Fd-3m Si(111) with a P-6c2 BaTiSi<sub>3</sub>O<sub>9</sub>(0001) overlayer by r2SCAN+rVV10 with HSE06 band edges → valence-band offset (BaTiSi<sub>3</sub>O<sub>9</sub> minus Si) -3.09 eV, conduction-band offset (BaTiSi<sub>3</sub>O<sub>9</sub> minus Si) 0.863 eV
Fm-3m Xe(111) on Fm-3m Mg2Si(111) by r2SCAN+rVV10 → work per unit area to separate the interface into two free surfaces 0.153 J/m2, shortest distance across the interface 3.42 angstrom, interface dipole potential step ΔV -0.799 eV
Fm-3m LiBr(100) on Fd-3m MgAl2O4(110) by r2SCAN+rVV10 with HSE06 band edges → valence-band offset (LiBr minus MgAl<sub>2</sub>O<sub>4</sub>) 1.01 eV, conduction-band offset (LiBr minus MgAl<sub>2</sub>O<sub>4</sub>) -0.128 eV
MgSeTe (Te content 81.25%)/CdS<sub>0.3125</sub>Se<sub>0.125</sub>Te<sub>0.5625</sub> heterostructure on a (001) MgSe<sub>0.1875</sub>Te<sub>0.8125</sub> substrate by HSE06 + spin-orbit coupling → conduction-band offset (CdS<sub>0.3125</sub>Se<sub>0.125</sub>Te<sub>0.5625</sub> minus MgSe<sub>0.1875</sub>Te<sub>0.8125</sub>) -1.21 eV, valence-band offset (MgSe<sub>0.1875</sub>Te<sub>0.8125</sub> minus CdS<sub>0.3125</sub>Se<sub>0.125</sub>Te<sub>0.5625</sub>) -0.477 eV, computed E<sub>g</sub>(MgSe<sub>0.1875</sub>Te<sub>0.8125</sub>) 2.88 eV, computed E<sub>g</sub>(CdS<sub>0.3125</sub>Se<sub>0.125</sub>Te<sub>0.5625</sub>) 1.20 eV
P63/mmc Zr3Al3C5(0001) on C2/m Al2O3(100) by r2SCAN+rVV10 → shortest distance across the interface 1.97 angstrom, interface dipole potential step ΔV 1.18 eV
2D heterostructure PtTe<sub>2</sub>/PtSe<sub>2</sub> by r2SCAN+rVV10 with HSE06 band edges → conduction-band offset (PtTe<sub>2</sub> minus PtSe<sub>2</sub>) 0.0274 eV
C2/m Ga<sub>2</sub>O<sub>3</sub>(100) with a F-43m TiCoSb(100) overlayer by r2SCAN+rVV10 with HSE06 band edges → valence-band offset (TiCoSb minus Ga<sub>2</sub>O<sub>3</sub>) 2.91 eV, conduction-band offset (TiCoSb minus Ga<sub>2</sub>O<sub>3</sub>) 0.147 eV
I-42m Ag2BaGeS4(001) on Fm-3m SrSe(100) by r2SCAN+rVV10 with HSE06 band edges → valence-band offset (Ag<sub>2</sub>BaGeS<sub>4</sub> minus SrSe) 0.266 eV, conduction-band offset (Ag<sub>2</sub>BaGeS<sub>4</sub> minus SrSe) -1.05 eV
Cmme Pb<sub>2</sub>OClF(010) on Fd-3m Si(100) by r2SCAN+rVV10 → shortest distance across the interface 2.19 angstrom, interface dipole potential step ΔV -0.208 eV
P6<sub>3</sub>/mmc MoSe<sub>2</sub>(0001) with a R-3m RbTbS<sub>2</sub>(10-14) overlayer by r2SCAN+rVV10 with HSE06 band edges (remark: 4f levels left out) → valence-band offset (RbTbS<sub>2</sub> minus MoSe<sub>2</sub>) 0.0244 eV, conduction-band offset (RbTbS<sub>2</sub> minus MoSe<sub>2</sub>) 1.75 eV
I-42m Cu2CdSnS4(001) on Pm-3m BaSnO3(100) by r2SCAN+rVV10 with HSE06 band edges → valence-band offset (Cu<sub>2</sub>CdSnS<sub>4</sub> minus BaSnO<sub>3</sub>) 0.959 eV, conduction-band offset (Cu<sub>2</sub>CdSnS<sub>4</sub> minus BaSnO<sub>3</sub>) -0.555 eV
ZnCdSe (Zn content 18.75%)/Cd<sub>0.9375</sub>Mg<sub>0.0625</sub>S<sub>0.3125</sub>Se<sub>0.5625</sub>Te<sub>0.125</sub> heterostructure on a (001) InP substrate by HSE06 + spin-orbit coupling → conduction-band offset (Cd<sub>0.9375</sub>Mg<sub>0.0625</sub>S<sub>0.3125</sub>Se<sub>0.5625</sub>Te<sub>0.125</sub> minus Zn<sub>0.1875</sub>Cd<sub>0.8125</sub>Se) 0.0173 eV, valence-band offset (Zn<sub>0.1875</sub>Cd<sub>0.8125</sub>Se minus Cd<sub>0.9375</sub>Mg<sub>0.0625</sub>S<sub>0.3125</sub>Se<sub>0.5625</sub>Te<sub>0.125</sub>) -0.101 eV, computed E<sub>g</sub>(Zn<sub>0.1875</sub>Cd<sub>0.8125</sub>Se) 1.46 eV, computed E<sub>g</sub>(Cd<sub>0.9375</sub>Mg<sub>0.0625</sub>S<sub>0.3125</sub>Se<sub>0.5625</sub>Te<sub>0.125</sub>) 1.37 eV
Im-3m Cs(100)/P4/nmm LaCuOS(001) Schottky contact by r2SCAN+rVV10 with HSE06 band edges (remark: this method failed a lab check: a barrier's change between two metals on one substrate) → electron Schottky barrier 1.19 eV, hole Schottky barrier 1.66 eV
promethium yttrium silicide Pm<sub>2</sub>YSi<sub>2</sub> (P4/mbm), (111)-oriented surface by r2SCAN meta-GGA → specific surface energy 1.26 J/m2
P4/nmm LaOF(100) on Pm-3m BaSnO<sub>3</sub>(100), fit 4 by r2SCAN+rVV10 → work per unit area to separate the interface into two free surfaces 1.38 J/m2, shortest distance across the interface 2.07 angstrom, interface dipole potential step ΔV -1.14 eV
Pa-3 RuSe<sub>2</sub>(100) on F-43m TaRuSb(100) by r2SCAN+rVV10 → work per unit area to separate the interface into two free surfaces 2.52 J/m2, shortest distance across the interface 2.56 angstrom, interface dipole potential step ΔV 0.644 eV
fluorite-type In<sub>2</sub>Au by r2SCAN meta-GGA → adhesion work on the Zn(0001) surface (r2SCAN meta-GGA) 0.75 J/m2, r2SCAN interface energy with Zn(0001) 0.27 J/m2, adhesion-to-cohesion ratio for contact with zinc (0001) at the r²SCAN level 0.968
I41/a CaMoO4(101) on Pnma Ca2SiO4(110) by r2SCAN+rVV10 → work per unit area to separate the interface into two free surfaces 1.05 J/m2, shortest distance across the interface 2.24 angstrom, interface dipole potential step ΔV 1.06 eV
Im-3m Li(110) on R-3m Sb(0001), fit 2 by r2SCAN+rVV10 → work per unit area to separate the interface into two free surfaces 0.963 J/m2, shortest distance across the interface 2.60 angstrom, junction contact potential -1.03 eV
P-6m2 MoC(11-20) on R-3c Al<sub>2</sub>O<sub>3</sub>(01-12) by r2SCAN+rVV10 (remark: this method failed a lab check: work of separation) → work per unit area to separate the interface into two free surfaces 1.37 J/m2
I4<sub>1</sub>/amd YSi<sub>2</sub>(001) on R-3m RbTmO<sub>2</sub>(0001) by r2SCAN+rVV10 → shortest distance across the interface 3.47 angstrom, interface dipole potential step ΔV 3.13 eV
F-43m SiC(100) on Fm-3m BaSe(100) by r2SCAN+rVV10 → work per unit area to separate the interface into two free surfaces 1.12 J/m2, shortest distance across the interface 1.98 angstrom, interface dipole potential step ΔV 2.98 eV
Aea2 Si<sub>2</sub>CN<sub>4</sub>(100) on F-43m BAs(110) by r2SCAN+rVV10 → work per unit area to separate the interface into two free surfaces 1.32 J/m2, shortest distance across the interface 1.57 angstrom, interface dipole potential step ΔV -0.205 eV
2D heterostructure MoTe<sub>2</sub>/WSeS by r2SCAN+rVV10 → binding energy per unit area 17.4 meV/Å², interfacial distance 3.64 angstrom, potential step due to the interface dipole -0.0743 eV